Simulation summary

1. clean surface of InGaZnO4 in the amorphous phase, Cl atom (in Cl3Si; bonded to Si, and to Zn of the surface) of reacted SiCl4 (split into Cl3Si (on O and Zn) and Cl (on Ga)), θ = 0.86 nm⁻²: r2SCAN ΔSCF on r2SCAN+rVV10 geometries (remark: not checked against measurements; one small patch, and a learned potential made the glass; other products may be lower) Cl 2p3/2 binding energy shift relative to Cl bonded to Si in gas-phase SiCl4 -0.36 eV, initial-state part of BE(Cl 2p3/2) − BE(2p3/2 of Si-bonded Cl in SiCl4 gas) 1.07 eV, final-state component ΔE_final of the Cl 2p3/2 shift from Cl bonded to Si in SiCl4 gas -1.43 eV
2. α-cristobalite SiO2(101) surface with 4.9 single silanol groups per nm², Cl atom (in CHCl2HfO2; bonded to Hf; one of 2 alike) of the adsorbed product of the step O-HfCl3* + HCOOH → O-HfCl2(O2CH)* + HCl (earlier: HfCl4 binds at O-H and loses Cl as HCl), θ = 0.61 nm⁻²: HSE06 ΔSCF on r2SCAN+rVV10 geometries (remark: not checked against measurements; the product may have lower forms) Cl 2p3/2 binding energy shift relative to Cl bonded to Hf in gas-phase HfCl4 -1.34 eV
3. clean (010) face of orthorhombic NiSi (Pnma, shortest axis b), Cl atom (in Cl3Si; bonded to Si; one of 2 alike) of reacted SiCl4 (split into Cl3Si (on Ni and Si) and Cl (on Si)), θ = 0.89 nm⁻²: RPBE ΔSCF on r2SCAN+rVV10 geometries (remark: not checked against measurements; the thin slab distorts; the surface is metastable, as it has a lower form; other products may be lower) BE(Cl 2p3/2) + Φ(adsorbate-free surface) − BE(Cl 2p3/2, Cl bonded to Si in SiCl4 gas) -2.46 eV
4. pristine molybdenum (110) substrate, Cl atom (bonded to Si, and to Mo of the surface) of intact adsorbed SiH2Cl2, θ = 0.89 nm⁻²: PBEsol ΔSCF on r2SCAN+rVV10 geometries (remark: not checked against measurements; at best metastable, as a reacted form is lower) BE(Cl 2p3/2) + Φ(adsorbate-free surface) − BE(Cl 2p3/2, Cl bonded to Si in SiH2Cl2 gas) -2.81 eV
5. pristine AlN (10-10) facet, Cl atom (bonded to Zr, and to Al of the surface; one of 4 alike) of intact adsorbed ZrCl4, θ = 1.08 nm⁻²: r2SCAN ΔSCF on r2SCAN+rVV10 geometries (remark: not checked against measurements) Cl 2p3/2 binding energy shift relative to Cl bonded to Zr in gas-phase ZrCl4 -1.60 eV, initial-state part of BE(Cl 2p3/2) − BE(2p3/2 of Zr-bonded Cl in ZrCl4 gas) -0.42 eV, final-state component ΔE_final of the Cl 2p3/2 shift from Cl bonded to Zr in ZrCl4 gas -1.18 eV
6. Si(100)-(2×1), with one H on each dimer atom, Cl atom (in C3H7Cl2Si; bonded to Si; one of 2 alike) of the adsorbed product of the step Si-H* + Si(nPr)Cl3 → Si-Si(nPr)Cl2* + HCl, coverage 0.85 per nm²: HSE06 ΔSCF on r2SCAN+rVV10 geometries (remark: not checked against measurements; the product may have lower forms) core-level Cl 2p3/2 binding-energy shift (relative to Cl bonded to Si in gaseous Si(nPr)Cl3) -1.95 eV
7. hydroxylated alpha-phase Al2O3 (0001) with 15.3 × 10¹⁴ bridging OH groups per cm², Cl atom (in Cl3HMoO; bonded to Mo; one of 3 alike) of the adsorbed product of the step O-MoCl4* + H2O → O-MoCl3(OH)* + HCl (earlier: MoCl5 binds at O-H and loses Cl as HCl), θ = 0.73 nm⁻²: HSE06 ΔSCF on r2SCAN+rVV10 geometries (remark: not checked against measurements; the product may have lower forms) Cl 2p3/2 binding energy shift relative to Cl bonded to H in gas-phase HCl -4.59 eV
8. hydroxylated MgO(111) (13.1 bridging OH/nm²), Cl atom (bonded to Al; accepting 2 H bonds from O) of intact adsorbed AlMe2Cl, θ = 1.09 nm⁻²: r2SCAN ΔSCF on r2SCAN+rVV10 geometries (remark: not checked against measurements) core-level Cl 2p3/2 binding-energy shift (relative to Cl bonded to Al in gaseous AlMe2Cl) -3.55 eV, initial-state part of the Cl 2p3/2 shift (relative to Cl bonded to Al in gaseous AlMe2Cl) -2.55 eV, final-state (screening) part of the Cl 2p3/2 shift (relative to Cl bonded to Al in gaseous AlMe2Cl) -1.00 eV
9. pristine iridium (111) substrate, Cl atom (in Cl3Si; bonded to Si; one of 2 alike) of reacted Si2Cl6 (split into Cl2Si (on Ir), Cl3Si (on Ir) and Cl (on Ir)), θ = 0.98 nm⁻²: r2SCAN ΔSCF on r2SCAN+rVV10 geometries (remark: not checked against measurements; other products may be lower) BE(Cl 2p3/2) + Φ(adsorbate-free surface) − BE(Cl 2p3/2, Cl bonded to Si in Si2Cl6 gas) -2.01 eV, initial-state contribution to the Cl 2p3/2 core-level shift relative to Cl bonded to Si in gas-phase Si2Cl6, with the work function of the adsorbate-free surface added -0.10 eV, final-state effect on the Cl 2p3/2 core-electron binding energy shift from Cl bonded to Si in gaseous Si2Cl6, with energy scales aligned by adding the adsorbate-free surface's work function -1.91 eV
10. fluorinated wurtzite ZnO(10-10), with 11.9 F per nm², Cl atom (bonded to 3 Zn of the surface) of reacted MoO2Cl2 (split into ClMoO2 (on F, O and Zn) and Cl (on Zn)), coverage 0.75 per nm²: HSE06 ΔSCF on r2SCAN+rVV10 geometries (remark: not checked against measurements; the surface is metastable, as it has a lower form; other products may be lower) Cl 2p3/2 binding energy shift relative to Cl bonded to Mo in gas-phase MoO2Cl2 -0.48 eV
11. (0001) face of ruthenium with 25% of its hcp hollows filled by oxygen in a 2×2 superstructure, Cl atom (bonded to 3 Ru of the surface) of reacted HCl (split into Cl (on Ru) and H (on Ru)), θ = 0.99 nm⁻²: r2SCAN ΔSCF on r2SCAN+rVV10 geometries (remark: not checked against measurements; other products may be lower) BE(Cl 2p3/2) + Φ(adsorbate-free surface) − BE(Cl 2p3/2, Cl bonded to H in HCl gas) -3.68 eV, initial-state contribution to the Cl 2p3/2 core-level shift relative to Cl bonded to H in gas-phase HCl, with the work function of the adsorbate-free surface added 0.90 eV, final-state effect on the Cl 2p3/2 core-electron binding energy shift from Cl bonded to H in gaseous HCl, with energy scales aligned by adding the adsorbate-free surface's work function -4.58 eV
12. bare (0001)-oriented β-Si3N4 surface, Cl atom (bonded to Si of the surface) of the adsorbed product of the step HfCl4 → HfCl3* + Cl*, θ = 0.67 nm⁻²: PBEsol ΔSCF on r2SCAN+rVV10 geometries (remark: not checked against measurements; the surface is metastable, as it has a lower form; the product may have lower forms) Cl 2p3/2 binding energy shift relative to Cl bonded to Hf in gas-phase HfCl4 -1.79 eV
13. clean monoclinic ZrO2(-111) surface, Cl atom (in AlCl2; bonded to Al) of reacted AlCl3 (split into AlCl2 (on O and Zr) and Cl (on Zr)), θ = 0.75 nm⁻²: PBEsol ΔSCF on r2SCAN+rVV10 geometries (remark: not checked against measurements; other products may be lower) Cl 2p3/2 binding energy shift relative to Cl bonded to Al in gas-phase AlCl3 -2.59 eV
14. CoSi2(111) without adsorbates, its outer trilayer consisting of one Co plane between two Si planes, Cl atom (bonded to B, and to Si of the surface; one of 3 alike) of intact adsorbed BCl3, θ = 0.91 nm⁻²: r2SCAN ΔSCF on r2SCAN+rVV10 geometries (remark: not checked against measurements; at best metastable, as a reacted form is lower) BE(Cl 2p3/2) + Φ(adsorbate-free surface) − BE(Cl 2p3/2, Cl bonded to B in BCl3 gas) -2.21 eV, initial-state contribution to the Cl 2p3/2 core-level shift relative to Cl bonded to B in gas-phase BCl3, with the work function of the adsorbate-free surface added 0.91 eV, final-state effect on the Cl 2p3/2 core-electron binding energy shift from Cl bonded to B in gaseous BCl3, with energy scales aligned by adding the adsorbate-free surface's work function -3.12 eV
15. pristine tungsten (110) substrate, Cl atom (in Cl3W; bonded to W) of reacted WCl5 (split into Cl3W (on W) and 2 × Cl (on W)), θ = 0.88 nm⁻²: PBEsol ΔSCF on r2SCAN+rVV10 geometries (remark: not checked against measurements; other products may be lower) BE(Cl 2p3/2) + Φ(adsorbate-free surface) − BE(Cl 2p3/2, Cl bonded to H in HCl gas) -4.55 eV
16. pristine TiN (100) facet, Cl atom (bonded to Ti of the surface; one of 2 alike) of the adsorbed product of the step MoO2Cl* → MoO2* + Cl* (earlier: MoO2Cl2 dissociates at its bond to Cl), θ = 0.86 nm⁻²: r2SCAN ΔSCF on r2SCAN+rVV10 geometries (remark: not checked against measurements; the product may have lower forms) BE(Cl 2p3/2) + Φ(adsorbate-free surface) − BE(Cl 2p3/2, Cl bonded to Mo in MoO2Cl2 gas) -5.90 eV, initial-state contribution to the Cl 2p3/2 core-level shift relative to Cl bonded to Mo in gas-phase MoO2Cl2, with the work function of the adsorbate-free surface added -3.69 eV, final-state effect on the Cl 2p3/2 core-electron binding energy shift from Cl bonded to Mo in gaseous MoO2Cl2, with energy scales aligned by adding the adsorbate-free surface's work function -2.21 eV
17. monoclinic HfO2(-111) hydroxylated to 2.3 bridged and 2.3 terminal OH groups/nm², Cl atom (bonded to Ta; Cl-Ta 2.32 Å; one of 2 alike) of intact adsorbed TaCl5, θ = 0.76 nm⁻²: PBEsol ΔSCF on r2SCAN+rVV10 geometries (remark: not checked against measurements; a bond of the surface opens) ΔE_b(Cl 2p3/2) relative to the Ta-bound Cl site in an isolated TaCl5 molecule (2.32 Å from its non-H neighbor) -1.53 eV
18. hydroxylated (010) surface of β-Ga2O3 with OH densities of 5.8 nm⁻² (terminal) and 5.8 nm⁻² (bridging), Cl atom (in ClMoO2; bonded to Mo) of the adsorbed product of the step O-H* + MoO2Cl2 → O-MoO2Cl* + HCl, θ = 0.73 nm⁻²: PBEsol ΔSCF on r2SCAN+rVV10 geometries (remark: not checked against measurements; the product may have lower forms) Cl 2p3/2 binding energy shift relative to Cl bonded to Mo in gas-phase MoO2Cl2 -2.45 eV
19. bare Ge(100), with buckled dimers (p(2×2)), Cl atom (in BCl2; bonded to B; one of 2 alike) of reacted BCl3 (split into BCl2 (on Ge) and Cl (on Ge)), coverage 0.78 per nm²: PBEsol ΔSCF on r2SCAN+rVV10 geometries (remark: not checked against measurements; other products may be lower; less sure, as electrons probably drifted into a level that the hole pulls down) Cl 2p3/2 binding energy shift relative to Cl bonded to B in gas-phase BCl3 -2.19 eV
20. TiSi2(001) (Strukturbericht C54, clean surface), Cl atom (bonded to Al, and to Ti of the surface; one of 3 alike) of intact adsorbed AlCl3, θ = 0.64 nm⁻²: RPBE ΔSCF on r2SCAN+rVV10 geometries (remark: not checked against measurements; the thin slab distorts; the surface is metastable, as it has a lower form; at best metastable, as a reacted form is lower; a bond of the surface opens) BE(Cl 2p3/2) + Φ(adsorbate-free surface) − BE(Cl 2p3/2, Cl bonded to Al in AlCl3 gas) -3.43 eV
21. pristine rhodium (111) substrate, Cl atom (in CH3AlCl; bonded to Al, and to Rh of the surface) of reacted AlMe2Cl (split into CH3AlCl (on Rh) and CH3 (on Rh)), θ = 1.01 nm⁻²: PBEsol ΔSCF on r2SCAN+rVV10 geometries (remark: not checked against measurements; other products may be lower) core-level Cl 2p3/2 binding-energy shift (relative to Cl bonded to Al in gaseous AlMe2Cl, after adding the adsorbate-free surface's work function) -1.56 eV
22. pristine copper (111) substrate, Cl atom (in C2H6ClSi; bonded to Si, and to Cu of the surface) of reacted SiMe2Cl2 (split into C2H6ClSi (on Cu) and Cl (on Cu)), θ = 1.14 nm⁻²: r2SCAN ΔSCF on r2SCAN+rVV10 geometries (remark: not checked against measurements; other products may be lower) core-level Cl 2p3/2 binding-energy shift (relative to Cl bonded to Si in gaseous SiMe2Cl2, after adding the adsorbate-free surface's work function) -2.09 eV, initial-state part of the Cl 2p3/2 shift (relative to Cl bonded to Si in gaseous SiMe2Cl2, after adding the adsorbate-free surface's work function) 0.69 eV, final-state (screening) part of the Cl 2p3/2 shift (relative to Cl bonded to Si in gaseous SiMe2Cl2, after adding the adsorbate-free surface's work function) -2.78 eV
23. pristine RuAl (110) facet, Cl atom (in Cl3OW; bonded to W) of reacted WOCl4 (split into Cl3OW (on Al and Ru) and Cl (on Al and Ru)), θ = 1.00 nm⁻²: RPBE ΔSCF on r2SCAN+rVV10 geometries (remark: not checked against measurements; other products may be lower) BE(Cl 2p3/2) + Φ(adsorbate-free surface) − BE(Cl 2p3/2, Cl bonded to W in WOCl4 gas) -2.70 eV
24. pristine NiAl (110) facet, Cl atom (bonded to Ta, and to Al of the surface; one of 4 alike) of intact adsorbed TaCl5, θ = 1.08 nm⁻²: PBEsol ΔSCF on r2SCAN+rVV10 geometries (remark: not checked against measurements) ΔE_B(Cl 2p3/2) vs. TaCl5(g) (Cl bound to Ta, 2.32 Å from its heavy neighbor) after adding the work function Φ of the adsorbate-free surface -1.80 eV
25. clean bixbyite Y2O3(111) surface, Cl atom (bonded to 3 Y of the surface) of reacted MoO2Cl2 (split into ClMoO2 (on O and Y) and Cl (on Y)), θ = 0.52 nm⁻²: r2SCAN ΔSCF on r2SCAN+rVV10 geometries (remark: not checked against measurements; other products may be lower) Cl 2p3/2 binding energy shift relative to Cl bonded to Mo in gas-phase MoO2Cl2 -3.36 eV, initial-state part of BE(Cl 2p3/2) − BE(2p3/2 of Mo-bonded Cl in MoO2Cl2 gas) -2.38 eV, final-state component ΔE_final of the Cl 2p3/2 shift from Cl bonded to Mo in MoO2Cl2 gas -0.98 eV
26. bare cubic TaN(100), distorted, Cl atom (bonded to Ta of the surface) of reacted SiHCl3 (split into Cl2HSi (on Ta) and Cl (on Ta)), coverage 0.65 per nm²: RPBE ΔSCF on r2SCAN+rVV10 geometries (remark: not checked against measurements; the thin slab distorts; the surface is metastable, as it has a lower form; the slab is probably too thin, so it may be 0.4 eV off; other products may be lower) BE(Cl 2p3/2) + Φ(adsorbate-free surface) − BE(Cl 2p3/2, Cl bonded to Si in SiHCl3 gas) -4.83 eV
27. pristine cobalt (0001) substrate, Cl atom (bonded to Hf, and to 2 Co of the surface; one of 2 alike) of intact adsorbed HfCl4, θ = 1.19 nm⁻²: RPBE ΔSCF on r2SCAN+rVV10 geometries (remark: not checked against measurements) BE(Cl 2p3/2) + Φ(adsorbate-free surface) − BE(Cl 2p3/2, Cl bonded to Hf in HfCl4 gas) -2.32 eV